First-principles data

amorphous SiO2 with 4.1 OH per nm², reaction [C11H19O2]* + Hf(NMe2)4 → NMe2* + [C11H19O2]Hf(NMe2)3* (Hf(NMe2)4 = tetrakis(dimethylamido)hafnium) at a full inhibitor layer of 2,2,6,6-tetramethyl-3,5-heptanedione (enol) (bound by Hthd + OH* → C11H19O2* + H2O; 1.4 per nm²), less one molecule per cell,, 1.45 nm² cell, gas at 10 Pa; transition-state theory on HSE06-D3(BJ)//r²SCAN+rVV10 (remark: not checked against measurements; from a constrained structure, not a true saddle; one patch of a glass that a learned potential made; the slab has a lower form; with estimated vibrations); log10 k_fwd (k_fwd in s⁻¹, adsorbed reactant) at 250 °C: -8.9